B2 MnZn by DFT-PBE -> bulk modulus K 97 GPa